First-principles data

DFT-r2SCAN run on Sr4Hf3O10 in I4/mmm finished: elastic shear modulus = 91 GPa, Young's modulus E = 228 GPa
PET-MAD, by classical dynamics run on Na2O in Fm-3m, element: Na, temperature: 600, vacancies: 2 finished: log10 Na self-diffusivity (or upper limit) in MD simulations with a universal machine-learned force field at T = 600 K and 2% Na-site vacancy concentration = -6.47 cm²/s, log σ_ion (or upper bound) for Na from uMLIP MD at T = 600 K and 2% Na-site vacancy concentration = -1.15 S/cm, Ea for Na diffusion (2% Na-site vacancies, uMLIP-MD) = 0.24 eV
diffusion Monte Carlo on cohesion (with LDA's fixed nodes) run on Mg3Te2Se in Cc finished: DMC cohesive energy = 3.25 eV per atom
DFT-r2SCAN run on Ti3ON in C2/m finished: magnetic moment = 0.00 μB per atom
DFT-r2SCAN run on Th2C2Se in C2/c finished: magnetic moment = 0.00 μB per atom
DFT-HSE06 run on ordered Ba1.5Sr0.5SnO3 in P-3m1 finished: computed bandgap energy = 2.70 eV
r2SCAN+U run on LiMnFeO4 in Imma finished: mean atomic volume = 10.1 Å3/atom
diffusion Monte Carlo on cohesion (with LDA's fixed nodes) run on KSbTeO6 in Imma finished: DMC cohesive energy = 3.88 eV per atom
DFT-r2SCAN run on Fe5Ga in Cmmm finished: magnetic moment = 2.19 μB per atom
r2SCAN with spin-orbit coupling, self-consistent run on Ni4Rh in I4/mmm finished: self-consistent r2SCAN magnetocrystalline anisotropy constant K = 1.78 MJ/m³, MAE per magnetic atom (r2SCAN, self-consistent) = 0.126 meV
r2SCAN, harmonic run on ZrSnO4 in P2/c finished: frequency of the lowest-lying optic mode at the Brillouin-zone centre (r²SCAN, imaginary taken as negative) = 134 1/cm, ω_max(Γ) (r2SCAN, no LO-TO splitting) = 750 1/cm, lowest r2SCAN vibrational frequency among modes that double the unit cell (negative for an imaginary mode) = 71 1/cm, max. imag. phonon freq. (r2SCAN, listed as negative, 0 if none) = 0 1/cm, phonon cutoff frequency from r2SCAN = 757 1/cm, r2SCAN phonon frequency averaged over all modes = 370 1/cm
DFT-r2SCAN run on TiGeO4 in I41md, temperature: 300, carriers: electrons, doping: 19 finished: second-best-axis μn at 300 K computed with AMSET = 14 cm²/(V s), fraction of electron scattering due to polar phonons in the pure crystal at 300 K = 98 %, electron POP scattering rate at 300 K (undoped crystal) = 55.5 per ps, electron mobility at n = 10¹⁹ cm⁻³ and 300 K (AMSET) = 31 cm²/(V s), electron conductivity σn at 300 K (10¹⁹ electrons/cm³, AMSET) = 49 S/cm, maximum n-type power factor along the best axis at 300 K (AMSET) = 12.5 μW/(cm K²)
DFT-r2SCAN run on Fe6CoAl in P4/mmm finished: magnetic moment = 2.18 μB per atom
r2SCAN+U run on Ba2Ti3O8 in C2/c finished: elastic shear modulus = 30 GPa, Young's modulus E = 81 GPa
r2SCAN+rVV10 run on Cu2GaBS4 in I-4 finished: mean atomic volume = 16.1 Å3/atom
DFT-r2SCAN run on BiMoO4 in Cmcm finished: incompressibility = 135 GPa